We ran PBEsol on Cs3RbO4 in C2 and found that its ρ is 4.638 g/cm3, its average nearest-neighbor distance ⟨dNN⟩ is 2.186 angstrom, its unit cell dimension a is 7.584 angstrom, its cell parameter along the b axis is 7.347 angstrom, its lattice parameter c is 7.585 angstrom and its conventional unit cell angle β is 111.8 °. We ran PBE on Zr3V in Fm-3m and found that its ρ is 6.449 g/cm3, its average nearest-neighbor distance ⟨dNN⟩ is 3.005 angstrom, its unit cell dimension a is 6.940 angstrom, its avg. distance from V to its 8 NNs is 3.005 angstrom and its avg. distance from Zr to its 8 NNs is 3.005 angstrom. When Cs2Au2I5Cl in I4mm is calculated with PBEsol, the ρ is 5.774 g/cm3, the average nearest-neighbor distance ⟨dNN⟩ is 2.893 angstrom, the unit cell dimension a is 8.140 angstrom, the lattice parameter c is 11.54 angstrom, the average distance between each Cl atom and its closest neighbour is 2.352 angstrom and the average distance between each I atom and its closest neighbour is 2.676 angstrom. When Hg4Te3Se in P-43m is calculated with PBEsol, the ρ is 7.910 g/cm3, the average nearest-neighbor distance ⟨dNN⟩ is 2.741 angstrom, the unit cell dimension a is 6.426 angstrom, the avg. distance from Te to its 4 NNs is 2.812 angstrom and the avg. distance from Se to its 4 NNs is 2.698 angstrom. When Pt6Ta2Si in P-6 is calculated with PBEsol, the ρ is 18.76 g/cm3, the average nearest-neighbor distance ⟨dNN⟩ is 2.619 angstrom, the unit cell dimension a is 7.515 angstrom, the lattice parameter c is 2.824 angstrom and the avg. distance from Ta to its 3 NNs is 2.708 angstrom. When Mg4SnPbP4 in I-42m is calculated with PBE, the ρ is 4.150 g/cm3, the average nearest-neighbor distance ⟨dNN⟩ is 2.706 angstrom, the unit cell dimension a is 5.334 angstrom, the lattice parameter c is 15.38 angstrom, the avg. distance from Pb to its 4 NNs is 2.951 angstrom and the avg. distance from Sn to its 4 NNs is 2.892 angstrom. We ran r2SCAN on TaW3Mo2 in Amm2 and found that its ρ is 15.82 g/cm3, its average nearest-neighbor distance ⟨dNN⟩ is 2.738 angstrom, its unit cell dimension a is 3.186 angstrom, its cell parameter along the b axis is 4.515 angstrom, its lattice parameter c is 13.49 angstrom and its avg. distance from W to its 8 NNs is 2.758 angstrom. We ran PBE on Ag3Au5Zn8 in Pm-3m and found that its ρ is 11.78 g/cm3, its average nearest-neighbor distance ⟨dNN⟩ is 2.751 angstrom, its unit cell dimension a is 6.367 angstrom, its avg. distance from Ag to its 8 NNs is 2.761 angstrom and its avg. distance from Au to its 8 NNs is 2.755 angstrom. When Ge3Sn5 in Cm is calculated with PBE, the ρ is 5.023 g/cm3, the average nearest-neighbor distance ⟨dNN⟩ is 2.672 angstrom, the unit cell dimension a is 11.05 angstrom, the cell parameter along the b axis is 4.480 angstrom, the lattice parameter c is 10.83 angstrom and the conventional unit cell angle β is 90.10 °. When Si4GeC3 in Pm is calculated with PBE, the ρ is 3.452 g/cm3, the average nearest-neighbor distance ⟨dNN⟩ is 1.855 angstrom, the unit cell dimension a is 5.832 angstrom, the cell parameter along the b axis is 3.234 angstrom, the lattice parameter c is 5.970 angstrom and the conventional unit cell angle β is 109.2 °. When InAlGa2O6 in R3 is calculated with LDA, the ρ is 6.335 g/cm3, the average nearest-neighbor distance ⟨dNN⟩ is 1.921 angstrom, the unit cell dimension a is 5.036 angstrom, the lattice parameter c is 13.51 angstrom, the avg. distance from Ga to its 6 NNs is 2.002 angstrom and the avg. distance from Al to its 6 NNs is 1.917 angstrom. We ran PBEsol on Cu3Ni in Pm-3m and found that its ρ is 9.389 g/cm3, its average nearest-neighbor distance ⟨dNN⟩ is 2.498 angstrom, its unit cell dimension a is 3.533 angstrom, its avg. distance from Ni to its 12 NNs is 2.498 angstrom and its avg. distance from Cu to its 12 NNs is 2.498 angstrom. We ran PBEsol on Ba4HfSnPb2O12 in I4/mmm and found that its ρ is 8.090 g/cm3, its average nearest-neighbor distance ⟨dNN⟩ is 2.257 angstrom, its unit cell dimension a is 5.949 angstrom, its lattice parameter c is 16.85 angstrom, its avg. distance from Hf to its 6 NNs is 2.082 angstrom and its avg. distance from Sn to its 6 NNs is 2.087 angstrom. When Si3C5 in P-43m is calculated with PBE, the ρ is 3.221 g/cm3, the average nearest-neighbor distance ⟨dNN⟩ is 1.746 angstrom, the unit cell dimension a is 4.206 angstrom, the avg. distance from C to its 4 NNs is 1.794 angstrom and the avg. distance from Si to its 4 NNs is 1.879 angstrom. We ran PBEsol on HgZnSnSeS3 in P1 and found that its ρ is 5.415 g/cm3, its average nearest-neighbor distance ⟨dNN⟩ is 2.388 angstrom, its unit cell dimension a is 5.632 angstrom, its cell parameter along the b axis is 5.668 angstrom, its lattice parameter c is 6.631 angstrom and its avg. distance from S to its 3 NNs is 2.435 angstrom. We ran PBEsol on Mn3Co2IrGe6 in Cmmm and found that its ρ is 8.663 g/cm3, its average nearest-neighbor distance ⟨dNN⟩ is 2.449 angstrom, its unit cell dimension a is 5.019 angstrom, its cell parameter along the b axis is 8.837 angstrom, its lattice parameter c is 7.872 angstrom and its avg. distance from Co to its 10 NNs is 2.484 angstrom. When HfTiSi2O8 in Immm is calculated with PBE, the ρ is 5.741 g/cm3, the average nearest-neighbor distance ⟨dNN⟩ is 1.853 angstrom, the unit cell dimension a is 5.772 angstrom, the cell parameter along the b axis is 6.337 angstrom, the lattice parameter c is 6.492 angstrom and the avg. distance from Ti to its 6 NNs is 1.978 angstrom. We ran PBEsol on In2AlGaO6 in R3 and found that its ρ is 6.439 g/cm3, its average nearest-neighbor distance ⟨dNN⟩ is 1.977 angstrom, its unit cell dimension a is 5.236 angstrom, its lattice parameter c is 13.76 angstrom, its avg. distance from Ga to its 6 NNs is 2.035 angstrom and its avg. distance from Al to its 6 NNs is 1.949 angstrom. When Pb2LaPO6 in Fm-3m is calculated with PBEsol, the ρ is 8.572 g/cm3, the average nearest-neighbor distance ⟨dNN⟩ is 2.011 angstrom, the unit cell dimension a is 8.078 angstrom and the avg. distance from Pb to its 12 NNs is 2.872 angstrom. When Al3InSb4 in P-43m is calculated with LDA, the ρ is 4.813 g/cm3, the average nearest-neighbor distance ⟨dNN⟩ is 2.662 angstrom, the unit cell dimension a is 6.176 angstrom, the avg. distance from In to its 4 NNs is 2.757 angstrom and the avg. distance from Al to its 4 NNs is 2.648 angstrom. When Mg3Al2S6 in Pnnm is calculated with PBE, the ρ is 2.322 g/cm3, the average nearest-neighbor distance ⟨dNN⟩ is 2.321 angstrom, the unit cell dimension a is 6.088 angstrom, the cell parameter along the b axis is 6.704 angstrom, the lattice parameter c is 11.19 angstrom and the avg. distance from Al to its 3 NNs is 2.237 angstrom. When InAl5As6 in P3m1 is calculated with PBEsol, the ρ is 4.076 g/cm3, the average nearest-neighbor distance ⟨dNN⟩ is 2.475 angstrom, the unit cell dimension a is 4.054 angstrom and the avg. distance from Al to its 4 NNs is 2.472 angstrom. We ran LDA on Cd2Al4Se3S5 in Cm and found that its ρ is 4.332 g/cm3, its average nearest-neighbor distance ⟨dNN⟩ is 2.448 angstrom, its unit cell dimension a is 12.70 angstrom, its cell parameter along the b axis is 7.359 angstrom, its lattice parameter c is 7.329 angstrom and its conventional unit cell angle β is 125.2 °. When TaV5N6 in P-62m is calculated with r2SCAN, the ρ is 8.081 g/cm3, the average nearest-neighbor distance ⟨dNN⟩ is 2.056 angstrom, the unit cell dimension a is 4.848 angstrom, the lattice parameter c is 5.247 angstrom and the avg. distance from V to its 6 NNs is 2.074 angstrom. We ran PBEsol on MgZn3Se4 in P-43m and found that its ρ is 4.776 g/cm3, its average nearest-neighbor distance ⟨dNN⟩ is 2.463 angstrom, its unit cell dimension a is 5.713 angstrom, its avg. distance from Zn to its 4 NNs is 2.452 angstrom and its avg. distance from Mg to its 4 NNs is 2.542 angstrom. We ran PBEsol on Cs2TeSe4 in C2/m and found that its ρ is 4.877 g/cm3, its average nearest-neighbor distance ⟨dNN⟩ is 2.799 angstrom, its unit cell dimension a is 11.46 angstrom, its cell parameter along the b axis is 8.848 angstrom, its lattice parameter c is 5.329 angstrom and its conventional unit cell angle β is 116.6 °. When Ba3SrAg8As8 in I4/mmm is calculated with PBE, the ρ is 6.855 g/cm3, the average nearest-neighbor distance ⟨dNN⟩ is 2.822 angstrom, the unit cell dimension a is 6.370 angstrom, the lattice parameter c is 23.43 angstrom, the avg. distance from Ba to its 16 NNs is 3.599 angstrom and the avg. distance from Sr to its 16 NNs is 3.526 angstrom. When CoNiPd2Si8 in Pmmm is calculated with r2SCAN, the ρ is 5.415 g/cm3, the average nearest-neighbor distance ⟨dNN⟩ is 2.345 angstrom, the unit cell dimension a is 3.826 angstrom, the cell parameter along the b axis is 5.802 angstrom, the lattice parameter c is 7.669 angstrom and the avg. distance from Ni to its 8 NNs is 2.345 angstrom. We ran PBEsol on La2AlGaO6 in R-3 and found that its ρ is 6.939 g/cm3, its average nearest-neighbor distance ⟨dNN⟩ is 2.016 angstrom, its avg. distance from Ga to its 6 NNs is 1.973 angstrom and its avg. distance from Al to its 6 NNs is 1.903 angstrom. When In2AlGaP2As2 in C2 is calculated with PBEsol, the ρ is 4.658 g/cm3, the average nearest-neighbor distance ⟨dNN⟩ is 2.444 angstrom, the avg. distance from Ga to its 4 NNs is 2.428 angstrom and the avg. distance from Al to its 4 NNs is 2.432 angstrom. We ran PBE on NaLiTaNbO6 in R3 and found that its ρ is 5.307 g/cm3, its average nearest-neighbor distance ⟨dNN⟩ is 1.976 angstrom, its unit cell dimension a is 5.324 angstrom, its lattice parameter c is 15.29 angstrom, its avg. distance from Li to its 6 NNs is 2.345 angstrom and its avg. distance from Na to its 6 NNs is 2.401 angstrom. When Cs3KSe6 in Cm is calculated with PBE, the ρ is 3.892 g/cm3, the average nearest-neighbor distance ⟨dNN⟩ is 2.868 angstrom, the unit cell dimension a is 11.84 angstrom, the cell parameter along the b axis is 7.912 angstrom, the lattice parameter c is 8.302 angstrom and the conventional unit cell angle β is 90.05 °.